## low-density amorphous InGaZnO4 (5.53 g/cm³), Zn atom (bonded to 4 O at 1.91 to 2.03 Å) (the lower in coupling of 2 such), defect-free, quenched sample 1
HSE06 on r2SCAN geometries results
remark: such values missed their lab check; a learned potential made the glass
quadrupole coupling C_Q of ⁶⁷Zn: -22.9 MHz